Simulation summary

Compound  Space group  Case  Functional  Remark  Energy difference ΔE with respect to the Fm-3m phase [meV per atom]
ZrGe  F-43m  -  DFT (LDA)  -  1135
PtNiAl2  P4/mmm  -  AM05  doubtful: it includes the strain energy of another functional's geometry  18.45
HfGe  P63/mmc  initially NiAs-type  PET-OMAD-S (machine-learned potential)  -  133.1
Li2O  P42/mnm  relaxed from P42/mnm  DFT-r2SCAN  -  77.61
Rb2O  R-3m  -  WC  doubtful: it includes the strain energy of another functional's geometry  11.42
Y2ZnAl  Imm2  -  DFT-HSE06  doubtful: it includes the strain energy of another functional's geometry  98.68
Ba2AuAs  R-3m  -  DFT-HSE06  doubtful: it includes the strain energy of another functional's geometry  27.41
Ba2AuSb  Amm2  -  rVV10  doubtful: it includes the strain energy of another functional's geometry  78.24